trigonal Sn5SiGe6 [P31m] by PET-OMAD-S (machine-learned potential) → average volume per atom 27.1 A^3/atom
ZrSn3Se8 [R-3m] by r²SCAN → average volume per atom 27.2 A^3/atom